Calculated properties

Calculations on orthorhombic Ni5 Pt3 (Cmmm) with DFT (r2SCAN) (remark: doubtful: it includes the strain energy of another functional's geometry) yield an enthalpy of formation of -0.09 eV per atom.
With DFT-PBEsol, we obtain for zirconium substituting for tantalum in Ta2AlC MAX phase (6.25% Zr doping) a mean density of states in a window of roughly ±0.4 eV centred on EF of 0.307 states/eV per atom.
With PET-OMat-S (machine-learned potential), we obtain for tetragonal Ni5 Pd4 (I4/mmm) a bulk elastic modulus of 179 GPa.
Calculations on a neutral phosphorus-on-gallium antisite defect (next to 4 As) in tetragonal As3 Ga4 In1 P2 (I-4m2) (50-site supercell) with GW (G₀W₀@PBEsol) yield a calculated largest gap near EF of 0.645 eV and a calculated energy separation between the highest filled and lowest empty states of 0.483 eV.
Calculations on the (110) surface of orthorhombic Al1 Fe1 (Imma) (film thickness 9.6 Å) with DFT (LDA) yield a mean density of states in a window of roughly ±0.2 eV centred on EF of 0.946 states/eV per atom, a spin polarization near the Fermi level of -47.88 % and a maximum local spin moment of 2.253 μ_B.
With DFT (r2SCAN), we obtain for germanium substituting for oxygen (next to 4 Ca) in pyrochlore Ca2Ta2O7 (1/28 substitution) a substitutional energy of 10.05 eV.
With DFT (LDA), we obtain for SnGe2N4 (Fd-3m) an E_mix (ref. Ge3N4 and Sn3N4, both Fd-3m) of 15.80 meV per atom.
With sX-LDA, we obtain for a sheet of Sc2Se3 (R-3m) (1 layer) an electron affinity χ of 5.01 eV.